DFT results

cubic perovskite lead(II) zirconate by PBE → theoretical density 7.892 g/cc, average nearest-neighbour interatomic distance 2.262 Å, lattice parameter along the a axis 4.177 Å, minimum distance from Pb to any other atom 2.954 Å [observed: density 7.9826 g/cm³ (cubic perovskite, 520 K, X-ray density from lattice constant), a = 4.15 Å (cubic, 573 K)]
Sr$_{2}$TaSnO$_{6}$ (P4/mmm, #123) by PBE → theoretical density 6.636 g/cc, average nearest-neighbour interatomic distance 2.201 Å, lattice parameter along the a axis 4.134 Å, c-axis lattice parameter 8.357 Å, mean distance between the tantalum site and the 6 closest atoms 2.033 Å
Sn (Cmmm) by PBEsol → theoretical density 7.070 g/cc, average nearest-neighbour interatomic distance 3.018 Å, lattice parameter along the a axis 4.158 Å, b lattice parameter 4.445 Å, c-axis lattice parameter 3.018 Å, mean distance between the tin site and the 6 closest atoms 3.035 Å [observed: Sn (white, tetragonal, I41/amd): density 7.31 g/cm³ (298 K)]
Hf$_{3}$C$_{2}$ (P6$_{3}$/mmc, #194) by r2SCAN → theoretical density 12.33 g/cc, average nearest-neighbour interatomic distance 2.236 Å, lattice parameter along the a axis 3.266 Å, c-axis lattice parameter 16.31 Å, mean distance between the Hf site and its first-shell neighbors 2.275 Å
CsBr (caesium bromide) (P6$_{3}$/mmc, #194) by PBEsol → theoretical density 3.060 g/cc, average nearest-neighbour interatomic distance 3.526 Å, lattice parameter along the a axis 6.108 Å, c-axis lattice parameter 7.148 Å, minimum distance from Cs to any other atom 3.526 Å [observed: CsBr (phase not stated): density 4.5069 g/cm³ (single crystal, 180 K)]
Zn$_{2}$Cd$_{4}$SeTe$_{5}$ (Pmm2, #25) by PBEsol → theoretical density 5.786 g/cc, average nearest-neighbour interatomic distance 2.687 Å, lattice parameter along the a axis 4.436 Å, b lattice parameter 4.437 Å, c-axis lattice parameter 18.92 Å, mean distance between the zinc site and the 4 closest atoms 2.649 Å
InGaPSb (P3m1, #156) by PBEsol → theoretical density 5.206 g/cc, average nearest-neighbour interatomic distance 2.482 Å, lattice parameter along the a axis 4.224 Å, c-axis lattice parameter 6.961 Å, mean distance between the phosphorus site and the 4 closest atoms 2.523 Å
NaKTaNbO$_{6}$ (R3, #146) by PBEsol → theoretical density 5.131 g/cc, average nearest-neighbour interatomic distance 2.034 Å, lattice parameter along the a axis 5.394 Å, c-axis lattice parameter 16.64 Å, mean distance between the potassium site and the 6 closest atoms 2.641 Å
MgSn2O4 (R3m) by LDA → theoretical density 5.756 g/cc, average nearest-neighbour interatomic distance 2.105 Å, lattice parameter along the a axis 6.586 Å, c-axis lattice parameter 15.01 Å, minimum distance from Sn to any other atom 2.120 Å
body-centered cubic elemental cadmium by r2SCAN → theoretical density 8.454 g/cc, average nearest-neighbour interatomic distance 3.061 Å, lattice parameter along the a axis 3.535 Å, minimum distance from Cd to any other atom 3.061 Å [observed: Cd (hcp, P63/mmc): density 8642 kg/m³ (299 K)]
Sc$_{2}$BiNiO$_{6}$ (R3, #146) by PBEsol → theoretical density 6.473 g/cc, average nearest-neighbour interatomic distance 2.027 Å, lattice parameter along the a axis 5.360 Å, c-axis lattice parameter 14.03 Å, mean distance between the nickel site and the 6 closest atoms 1.975 Å
Si$_{3}$GeO$_{8}$ (Pmmm, #47) by r2SCAN → theoretical density 4.819 g/cc, average nearest-neighbour interatomic distance 1.781 Å, lattice parameter along the a axis 2.724 Å, b lattice parameter 5.989 Å, c-axis lattice parameter 6.017 Å, mean distance between the silicon site and the 6 closest atoms 1.793 Å
ZrAl$_{5}$C$_{6}$ (C2/m, #12) by r2SCAN → theoretical density 4.008 g/cc, average nearest-neighbour interatomic distance 2.122 Å, lattice parameter along the a axis 9.613 Å, b lattice parameter 4.410 Å, c-axis lattice parameter 6.142 Å, interaxial angle β in the conventional cell 108.4 deg
GeSn7 (P-43m), -0.8% uniaxial strain along [110] by r2SCAN → theoretical density 5.593 g/cc, average nearest-neighbour interatomic distance 2.745 Å, d$_{min}$(Ge–first shell) 2.697 Å, maximum distance from Ge to its first-shell neighbors 2.703 Å, ⟨ε$_{⊥}$⟩ 0.189 %
BaI2 (Fm-3m) by PBE → theoretical density 4.456 g/cc, average nearest-neighbour interatomic distance 3.617 Å, lattice parameter along the a axis 8.354 Å, mean distance between the iodine site and the 4 closest atoms 3.617 Å [observed: BaI2 (orthorhombic, Pnma): density 5.15 g/cm³ (298 K)]
Mo2SSe2Te (P3m1), P3m1 order with 4% unlike pairs by r2SCAN+D3(BJ) → theoretical density 6.743 g/cc, average nearest-neighbour interatomic distance 2.522 Å, lattice parameter along the a axis 3.323 Å, c-axis lattice parameter 26.24 Å